According to DFT (LDA), the (100) facet of stishovite (SiO2) (4.2 Å thick film) has an EA of 4.48 eV. In the lab, SiO2 (phase not stated) shows an electron affinity of 0.9 eV.
According to r2SCAN+SOC, tetragonal AuAg3 in #139 (remark: doubtful) has a D(E) averaged from about 0.4 eV below to about 0.4 eV above E_F of 0.261 states/eV per atom.
According to SevenNet-0 (machine-learned potential), oxygen-site fluorine in hexagonal ScO in #194 (1-in-18 replacement) has a substitutional energy of 1.17 eV.
According to hybrid DFT (HSE06), rhombohedral LaW8C9 in #160 (far configuration) has a D(E) averaged from about 0.4 eV below to about 0.4 eV above E_F of 0.279 states/eV per atom.